First-principles data

- monoclinic Se5Y6 [C2/m]: r2SCAN mean absorption of a small sphere in water from 700 to 1350 nm 5.9 μm² per μm³, mean absorption of a small sphere in water from 400 to 700 nm 43.7 μm² per μm³
- rhombohedral BiF6Na [R-3]: r²SCAN+rVV10 formation energy -2.37 eV per atom